First-principles data

Ag1 Cl2 Cu1 (P3m1, no. 156), +3.6% biaxial strain in the (0001) plane, other dimensions held by MACE-MPA-0+D3(BJ) (machine-learned potential) => lowest zone-center optical phonon frequency (negative if imaginary) 31.77 cm⁻¹
ordered HgS0.5Te0.5 (P3m1, no. 156) by revPBE+U => lowest zone-center optical phonon frequency (negative if imaginary) 15.35 cm⁻¹